Within DFT-r2SCAN, an iodine interstitial defect in tungsten (Im-3m, No. 229) (p(I2) = 1 bar, compound formation neglected) (remark: not checked against measurements; the small cell strains the interstitial, raising its energy) is found to have a base-10 logarithm of the solid solubility of iodine at 100 °C in atoms per matrix atom of -203.8, a base-10 logarithm of the solid solubility of iodine at 400 °C in atoms per matrix atom of -115.0 and a base-10 logarithm of the solid solubility of iodine at 800 °C in atoms per matrix atom of -73.7.
I bound to a monovacancy in copper (Fm-3m, No. 225) (equilibrium vacancies, 1 bar I2, compound formation excluded) was studied in RPBE on rescaled r2SCAN geometries (remark: not checked against measurements), where its base-10 logarithm of the solid solubility of iodine at 100 °C in atoms per matrix atom equals -43.4, its base-10 logarithm of the solid solubility of iodine at 400 °C in atoms per matrix atom equals -26.1 and its base-10 logarithm of the solid solubility of iodine at 800 °C in atoms per matrix atom equals -18.0.
Within r2SCAN+rVV10 on rescaled r2SCAN geometries, iodine at an interstitial site (I$_{\mathrm{i}}$) in copper dialuminide (I4/mcm, no. 140) (HI/H$_2$ atmosphere at 1 bar per gas, in the absence of compound formation) (remark: not checked against measurements; the small cell strains the interstitial, raising its energy) is found to have a base-10 logarithm of the solid solubility of iodine at 100 °C in atoms per matrix atom of -66.2, a base-10 logarithm of the solid solubility of iodine at 400 °C in atoms per matrix atom of -38.8 and a base-10 logarithm of the solid solubility of iodine at 800 °C in atoms per matrix atom of -26.0.
Within PBEsol on rescaled r2SCAN geometries, the I–vacancy complex in iridium (Fm$\bar{3}$m, no. 225) (equilibrated vacancies, P_HI = P_H$_2$ = 1 bar, provided no compound phase forms) (remark: not checked against measurements) is found to have a base-10 logarithm of the solid solubility of iodine at 100 °C in atoms per matrix atom of -62.7, a base-10 logarithm of the solid solubility of iodine at 400 °C in atoms per matrix atom of -36.9 and a base-10 logarithm of the solid solubility of iodine at 800 °C in atoms per matrix atom of -24.9.